HSE06 gives BiLa4Te3 in No. 65 an E_f of -1.70 eV per atom.
r2SCAN predicts that V2Co3 in Cmcm has an E_f of 0.01 eV per atom.
HSE06 predicts that CuAu3Re in No. 15 (remark: doubtful: it includes the strain energy of another functional's geometry) has an E_f of 0.45 eV per atom.
r2SCAN predicts that ZnGdSi in No. 187 has an E_f of -0.68 eV per atom.
PET-OMAD-S (machine-learned potential) predicts that VK3Te4 in No. 217 has an E_f of -0.66 eV per atom.
AM05 predicts that InZnPSe in No. 160 (remark: doubtful: it includes the strain energy of another functional's geometry) has an E_f of -0.43 eV per atom.
LDA gives Sn8Au2Ag3Co in No. 6 (remark: doubtful: it includes the strain energy of another functional's geometry) an E_f of -0.08 eV per atom.
SG4 gives AuRu2Y3 in No. 123 an E_f of -0.46 eV per atom.
LDA predicts that Cu2Ge in No. 225 has an E_f of 0.14 eV per atom.
HSE06+D3(BJ) predicts that TiHf3S2Se6 in No. 156 (remark: doubtful: it includes the strain energy of another functional's geometry) has an E_f of -1.52 eV per atom.
PBEsol gives Al5P2AsSb2 in R3m (R3m order with 21% unlike pairs) an E_f of -0.29 eV per atom.
MACE-MPA-0 (machine-learned potential) predicts that Hf3Ge4 in Cmcm has an E_f of -0.53 eV per atom.
MACE-MPA-0 (machine-learned potential) predicts that BaLi2SiO4 in No. 121 has an E_f of -2.72 eV per atom.
r2SCAN gives Rb3PoF in No. 221 an E_f of -1.86 eV per atom.
PBEsol predicts that Ag2NiAl4 in R-3m has an E_f of -0.17 eV per atom.
vdW-DF2 gives InSc3O in No. 221 an E_f of -1.54 eV per atom.
PET-MAD-S 1.6 (machine-learned potential) gives YLaLi2S4 in No. 119 an E_f of -2.12 eV per atom.
HSE06 gives ZrCo3Ge2Si2 in Pm an E_f of -0.10 eV per atom.
r2SCAN gives Ga4Al4P5As3 in Pmm2 an E_f of -0.59 eV per atom.
r2SCAN gives Ti4FeZn in P4/mmm (remark: doubtful: it includes the strain energy of another functional's geometry) an E_f of -0.15 eV per atom.
HSE06 predicts that GeTi2C2Sn in No. 119 has an E_f of 0.38 eV per atom.
PET-OMAD-S (machine-learned potential) predicts that Bi3SnGaZn in No. 44 has an E_f of 0.10 eV per atom.
rev-vdW-DF2 predicts that Al2ZnSe4 in No. 166 has an E_f of -0.75 eV per atom.
vdW-DF3-opt1 gives PdWS2Se2 in P-3m1 an E_f of -0.31 eV per atom.
GAM gives SrHF in No. 129 an E_f of -2.12 eV per atom.
PET-OMat-S (machine-learned potential) predicts that Ga4CoRu3La2 in No. 115 has an E_f of -0.40 eV per atom.
mBEEF predicts that CSi5 in No. 21 has an E_f of 0.18 eV per atom.
r2SCAN gives MgGeO3 in No. 99 (remark: doubtful: it includes the strain energy of another functional's geometry) an E_f of -2.04 eV per atom. Experiment gives MgGeO3 (phase not stated) a formation enthalpy of -2.5046 eV/atom (298 K).
BLYP gives SnCaSr2O in No. 123 an E_f of -1.70 eV per atom.
HSE06+D3(BJ) gives C6H10Cl4N4Ni in No. 2 (remark: doubtful: it includes the strain energy of another functional's geometry) an E_f of -0.29 eV per atom.
PBEsol predicts that Mn4MoNb5 in No. 123 has an E_f of -0.12 eV per atom.
PBEsol gives SnBa6O8 in No. 225 an E_f of -2.50 eV per atom.